Task: estimate the optPBE-vdW result for monoclinic TiTa₂W₄ [C2/m, No. 12] (remark: doubtful: it includes the strain energy of another functional's geometry).
Answer: heat of formation -0.05 eV/atom

Q: What does r²SCAN give for a (010) slab of orthorhombic Ta₃O₇F [Cmmm, No. 65] (10.7 Å thick layer)?
A: The EA is 3.02 eV.

Q: What does HISS give for a (11-20) slab of rhombohedral Ru₂Ni₂Cu₃ [R3m, No. 160] (3.9 Å thick layer) (remark: doubtful)?
A: The workfunction is 4.24 eV.

Q: What does r²SCAN give for a neutral Rh-site vacancy (V_Rh) in tetragonal Hf₄RhAu [P4/mmm, No. 123] (cell size N_atoms = 24)?
A: The average outward movement of the atoms coordinating the defect site is -0.028 Å and the displacement d_max of the most displaced host atom is 0.047 Å.

Q: What does GGA-PBEsol give for hexagonal BaAl₄O₇ [P6₃/m, No. 176] (remark: doubtful)?
A: The harmonic mean of the directional hole effective masses is 3.608 m_0.

In experiments on MoBr4 (phase not stated), the formation enthalpy is -76.8 kcal/mol (298 K).
Q: What does optB86b-vdW give for monoclinic MoBr₄ [C2/m, No. 12] (remark: doubtful: it includes the strain energy of another functional's geometry)?
A: The heat of formation is -0.85 eV/atom.

Q: What does r²SCAN give for a neutral Pd antisite on the Rh site (Pd_Rh) (site 2 of 2) in tetragonal Rh₄PdAl₅ [P4/mmm, No. 123] (cell size N_atoms = 40)?
A: The D(E) averaged from about 0.4 eV below to about 0.4 eV above EF is 0.316 states/eV per atom.

Task: estimate the r²SCAN result for the (100) surface of Sr2CuGe2O7 [P-421m] (8.3 Å film).
Answer: EA 3.70 eV

Task: estimate the HSE12s result for a (110) slab of tetragonal MgSc₅Pt₄ [P4/mmm, No. 123] (9.4 Å thick layer).
Answer: workfunction 3.67 eV

Task: estimate the r²SCAN result for a (311) slab of cubic CrIr₃ [Pm-3m, No. 221] (6.8 Å thick layer).
Answer: workfunction 4.78 eV

Task: estimate the r²SCAN result for monoclinic Mg₃SnSTe₃ [Cm, No. 8].
Answer: energy at which optical absorption first reaches 10 per micrometre 1.814 eV, reflectance at 589 nm 39.56 %, refractive index at 589 nm 3.814, absorption index k at 589 nm 1.438, refractive index at 193 nm 1.733 and absorption index k at 193 nm 2.237

Task: estimate the Stillinger-Weber (force field) result for HgZnSe2 [I-42d].
Answer: lowest zone-center optical phonon frequency (negative if imaginary) 73.24 cm⁻¹

Q: What does GGA-PBEsol give for monoclinic Sr₂GeAs₂ [P2₁/c, No. 14]?
A: The median optical transition energy is 2.682 eV.

Task: estimate the HSE result for trigonal RbAg₃Se₂ [P-3m1, No. 164].
Answer: bulk modulus B0 10 GPa

Q: What does optB88-vdW give for Ca-site Cd (Cd_Ca) in tetragonal CaRhGe₃ [I4mm, No. 107] (sublattice concentration 1/5)?
A: The D(E) averaged from about 0.4 eV below to about 0.4 eV above EF is 0.374 states/eV per atom.

Q: What does GGA-PBEsol give for monoclinic K₂AgAuS₂ [C2/m, No. 12]?
A: The volume per atom is 26.2 Å³ per atom.